First-principles data

formula & space group & system & functional & nearest-neighbor Sr-N distance (charge state +2) [Å] & strontium displacement from the lattice site in the +2 charge state [Å] & nearest-neighbor Sr-N distance (charge state +1) [Å] & strontium displacement from the lattice site in the +1 charge state [Å] & nearest-neighbor Sr-N distance (charge state 0) [Å] & strontium displacement from the lattice site in the 0 charge state [Å] \\
\hline
gallium aluminum nitride (GaAl7N8) & Cm, #8 & strontium dopant on a gallium site, ordered alloy & HSE & 2.27 & 0.14 & 2.28 & 0.16 & 2.28 & 0.16 \\